Calculated properties

Crystal	Space group	System	experiment	Functional	Remark	Result
(11-20)-oriented rhombohedral ordered KCl0.5Br0.5 surface	#166	4.5 Å film	-	PBE+D3(BJ)	-	calculated band gap 4.27 eV
Sc2Ge2Te5	P-3m1	neutral Sc-on-Ge antisite, 36-atom cell, from the pure elements	-	LDA	doubtful: it includes the strain energy of another functional's geometry	formation energy -2.12 eV
tetragonal Au1 Si3 Sr1	#107	Pd_Au, 1 in 5	-	r2SCAN	-	density of states within about 0.4 eV of the Fermi level 0.281 states/eV per atom
Cl3 Cr1	-	Ti_Cr in a sheet, 1 in 8	-	PBE+U	-	net spin moment of the cell 22 μB; largest spin moment on one atom 2.899 μB
YPbPSe	P4/mmm	(110) surface, 11.8 Å film	-	PBE	-	surface energy 0.34 J/m²
orthorhombic Al2 C1 N1 Ti2	#44	-	-	PBE	-	density of states within about 0.2 eV of the Fermi level 0.466 states/eV per atom
monoclinic C2 N3 Nb5	#8	Hf_Nb (site 3 of 5), 1 in 15	-	SevenNet-0 (machine-learned potential)	-	substitution energy -0.92 eV
(11-20)-oriented rhombohedral ordered Ge0.25Si0.75 surface	#160	7.8 Å film, hydrogen-capped	-	MS2	-	ionization potential 5.01 eV
Zn4SnGe3O12	Cm	-	-	rigid-ion Morse (force field)	doubtful: the cell and its end members may not have kept one structure	energy of mixing from ZnGeO3 and ZnSnO3 in the Ibam structure 6.517 meV/atom
(11-20)-oriented rhombohedral C2 Li1 Mo1 surface	#166	6.1 Å film	-	PET-OMAD-S (machine-learned potential)	-	surface energy 1.33 J/m²
PbSnTe2	P-1	neutral Pb vacancy, 32-atom cell	-	PBE	-	mean outward shift of the defect site's first shell of neighbours -0.002 Å; largest shift of a host atom 0.198 Å
monoclinic ordered PtSi0.75Ge0.25	#6	-	-	PBEsol	-	volume 15.2 Å³ per atom
LiPtF6	R-3	Ge substituting for Pt, 1 in 4	-	PBE	-	substitution energy -4.17 eV
SiSn	Imm2	(100) surface, 4.2 Å film, hydrogen-capped	-	PBEsol	-	surface energy relative to the bulk and H2 molecules 0.260 J/m²
orthorhombic C1 N1 Ta1 W1	#25	Si_C (next to 2 Ta and 4 W), 25% Si	-	r2SCAN+rVV10	-	density of states within about 0.4 eV of the Fermi level 0.135 states/eV per atom
(001)-oriented α-cristobalite GeO2 surface	-	7.2 Å film	-	PBE+D3	-	ionization potential 7.92 eV
hcp Hf	P63/mmc	(10-10) surface, 11.0 Å film	-	PBEsol	-	density of states within about 0.2 eV of the Fermi level 1.258 states/eV per atom
(11-20)-oriented rhombohedral ordered AlP0.5Sb0.5 surface	#160	10.3 Å film	-	r2SCAN+rVV10	-	electron affinity 4.59 eV
orthorhombic Cd1 S3 Se1 Zn3	#38	-	-	RPBE	doubtful: it includes the strain energy of another functional's geometry	formation energy -0.67 eV per atom
(11-20)-oriented hexagonal MoP surface	-	8.1 Å film	-	PW91	-	density of states within about 0.2 eV of the Fermi level 0.955 states/eV per atom
tetragonal ordered AlSb0.5As0.5	#115	-	-	PET-OMAD-S (machine-learned potential)	-	volume 25.9 Å³ per atom
orthorhombic Hf1 N3 Ti2	#71	C_N (site 1 of 2), 16.7% C	-	PBE	-	density of states within about 0.4 eV of the Fermi level 0.373 states/eV per atom
S2 Sb2 Te1	-	two-dimensional crystal	-	PBEsol+D3(BJ)	-	electron affinity 4.43 eV
tetragonal O6 Pb2 Ru1 Ti1	#87	-	-	PBEsol+U	-	density of states within about 0.4 eV of the Fermi level 0.325 states/eV per atom; spin polarisation near the Fermi level -40.71 %; largest spin moment on one atom 1.013 μB
InGaN2	Cm	-	-	PBEsol	-	lattice constant a 12.37 Å; lattice constant b 3.344 Å; lattice constant c 8.011 Å; β of the conventional cell 105.1 °
HfO2	P42/nmc	(100) surface, 9.0 Å film	HfO2 (phase not stated): electron affinity = 2.7 eV	LDA	-	electron affinity 2.20 eV
cubic As2 Mg3 P4	#215	-	-	LDA	-	formation energy -0.11 eV per atom
(11-20)-oriented trigonal Al1 As1 In2 P2 surface	#156	8.3 Å film	-	HSE06@PBE	-	ionization potential 5.70 eV
tetragonal Ba1 O6 Sr1 Zr2	#123	-	-	SevenNet-0 (machine-learned potential)	-	volume 15.1 Å³ per atom
orthorhombic Ge1 Ni1 Pt1 Si1	#31	-	-	LDA	-	density of states within about 0.2 eV of the Fermi level 0.288 states/eV per atom
epsilon-GaTe	-	two-dimensional crystal, 2 layers	-	rev-vdW-DF2	doubtful	electron affinity 4.20 eV
BaSn3	P63/mmc	neutral N interstitial, 24-atom cell, Sn-rich	-	PET-OMat-S (machine-learned potential)	-	formation energy 1.04 eV